DFT results

[WF₆(OH)]⁻ in aqueous solution (capped octahedral, singlet) was studied in ωB97M-V/SMD//B3LYP-D4 with no outer waters, where its smallest Wiberg bond order among the W–F bonds equals 0.62, its W–F Wiberg bond index (highest value) equals 0.68 and its W–OH Wiberg bond index equals 1.00.